* SnGeSi2O8 (space group Pmmm), +2.4% uniaxial strain along [010], other dimensions held: rigid-ion Morse (force field) E(ε) − E(0) 8.010 meV per atom, axial stress under uniaxial loading (tensile positive) 10.77 GPa